DFT results

- double perovskite Ba₂ZnOsO₆, pressure: 3 GPa: PBEsol lattice constant a 7.987 Å, density 8.163 g/cm³, mean distance to the nearest neighbour 2.116 Å [expt.: Ba2ZnOsO6 (double perovskite, Fm-3m) at ambient pressure: a = 8.098 Å]
- Hf₂MoRu₃Si₃ (No. 38): r2SCAN density 10.38 g/cm³, mean distance to the nearest neighbour 2.521 Å, lattice constant a 3.678 Å, lattice constant b 10.96 Å, lattice constant c 6.673 Å, mean distance from the Hf site to its 11 nearest neighbours 2.838 Å
- Mo3WS8 (Pmm2), +1.6% biaxial strain in the (010) plane: PBE+D3(BJ) hole mass (harmonic mean over directions) 0.644 m_e, energy relative to the unstrained cell 7.355 meV/atom, mean in-plane stress, positive in tension 4.345 GPa
- ordered Ta₀.₆Nb₀.₄N (No. 8): PBEsol density of states within about 0.2 eV of the Fermi level 0.061 states/eV per atom
- W2Se3Te (P3m1): optB88-vdW volume 22.8 Å³/atom
- Fe4Co3 (R3), at 10 GPa: PBE (remark: doubtful) density of states within about 0.2 eV of the Fermi level 1.884 states/eV per atom, largest spin moment on one atom 1.501 μB
- ordered W₀.₇₅Mo₀.₂₅Se₂ (No. 187), lattice fixed to that of W₃MoS₈: PBE0@PBE calculated band gap 1.72 eV
- PbTiO₃ (No. 221), pressure: 20 GPa: PBE (remark: without LO-TO splitting) highest zone-center phonon 566 cm-1 [expt.: PbTiO3 (tetragonal, P4mm) at ambient pressure: highest zone-centre phonon 794 cm⁻¹ (single crystal, A1(LO3) mode, Raman)]